Calculated properties

isolated slab with 8 metal-atom layers built from bulk ferroelectric Pca21 HfO₂ in the (101) orientation, polar axis along c, under -1.5% biaxial strain, clean surfaces by r²SCAN+rVV10 (remark: not checked against measurements) => in-plane stress σ along the 4.94 Å cell vector (bulk reference at the same strain, + tensile, − compressive) -6.95 GPa, normal stress in the film plane at 90° to the 4.94 Å cell edge for bulk material under identical strain (compression negative) -6.37 GPa, in-plane shear stress along the 4.94 Å cell axis (absolute value, bulk reference at the same strain) 0.06 GPa
α-cristobalite SiO2(101) with 4.9 single silanols per nm², band of the O-H stretch of OH bonded to Hf (the 3rd highest in wavenumber of 3 such; one mode per cell) at the reacting site after the step O-HfCl(OH)2* + H2O → O-Hf(OH)3* + HCl (earlier: HfCl4 binds at O-H and loses Cl as HCl, then H2O replaces the grafted group's Cl with OH, releasing HCl (twice)), 1.6 nm² cell by PBEsol (remark: not checked against measurements; the product may have lower forms; rough, from few k-points) => total in-plane IR intensity per cell (both components added) 44 km/mol